Calculated properties

Crystal, System, Theory, Remark, s contribution to the local spin moment in the PAW sphere [electrons], p-electron spin moment of the atom within its PAW sphere [electrons], d-projected spin population within the atomic PAW sphere [electrons]
reduced-density amorphous InGaZnO4 (ρ = 4.75 g cm⁻³), "In atom (neighbours O at 2.09, 2.11, 2.14, 2.14 and 2.29 Å; nearest metal Ga at 3.08 Å; 3.05 Å from the defect) at an O vacancy with two H 3.0 Å away (charge +1; as H2; the missing O was bonded to 1 Ga and 2 Zn; the metals nearest to the vacant site are Ga at 1.8 Å, Zn at 2.6 Å, Zn at 2.8 Å, In at 3.1 Å and Ga at 3.7 Å)", HSE06 on r²SCAN geometries, a learned potential made the glass; the structure isn't a minimum in HSE06; this form is never the stable one in HSE06, -0.001, -0.001, 0.001